formula  symmetry  system  theory  remark  result
the gas-phase dissociative electron attachment e⁻ + GeOBr2 → GeOBr + Br⁻  -  -  ωB97M-V//ωB97X-D3(BJ)  not checked against measurements  thermodynamic threshold (T = 0 K) -0.63 eV
gas-phase silylation reaction Al(CH3)3 + Si2H6 → Al(SiH3)(CH3)2 + SiH3CH3  -  -  ωB97X-D3(BJ)  -  Al-Si bond length in the first product (bond formed by the reaction) 2.45 Å; BO_Mayer(Al–Si) of the new bond in product 1 0.90; Al Hirshfeld charge (first product) 0.51 e; d(Si–C) of the new bond in the second product 1.87 Å; Si–C Mayer bond order in the second product (new bond) 1.10; Hirshfeld charge at the Si center of the second product 0.31 e
interstitial H at the coincidence interface of Al-terminated θ-CuAl2(001) with Ti(0001)  -  1 solute per 1.08 nm², 3:15 surface unit cell match, twist angle 15°, Ti strain 0.1% and -3.6%  r²SCAN  not checked against measurements; an idealized interface, with no sites tried inside the Ti; the partner has distorted; the host has moments that may be an artifact; the interface was relaxed in a higher electronic state; the conductor would break within itself first  bulk-to-free-surface segregation energy of an interstitial solute, bulk CuAl2 to CuAl2 fracture surface (negative ⇒ segregation favoured) -0.78 eV
anatase TiO2  I41/amd  F on O's site next to Y on Ti's site, charge 0, atom: O with 2 Ti at 1.91 to 1.92 Å and 1 Y at 2.23 Å, 2.2 Å from the defect  HSE06 ΔSCF on r²SCAN geometries  such values missed their lab check  O 1s BE shift vs. pristine crystal -0.30 eV